Calculated properties

PBEsol on HSE06 geometries run on monoclinic ZrO2 (space group P21/c), C on O's site next to La on Zr's site, charge 0, spin 1/2, on the O site with 4 Zr at a mean 2.21 Å, about C1 symmetry, nucleus: Zr with 6 O at 2.02 to 2.39 Å and 1 C at 2.15 Å, 2.15 Å from the atom with the most spin (remark: the isotropic part lacks core polarization) finished: axial hyperfine parameter b of ⁹¹Zr (defined by A∥ = a + 2b) = -1.42 MHz
r²SCAN on HSE06 geometries run on HfZrO4 (space group Pc), Sr on Hf's site, polar orthorhombic phase, Hf and Zr in alternate (001) planes, charge -1, spin 1/2, about C1 symmetry, nucleus: Zr with 7 O at 2.03 to 2.29 Å, 4.01 Å from the atom with the most spin (remark: this charge is never the stable one; the isotropic part lacks core polarization; in a test radical the isotropic part was over 25% off the all-electron value) finished: axial hyperfine parameter b of ⁹¹Zr (defined by A∥ = a + 2b) = -5.61 MHz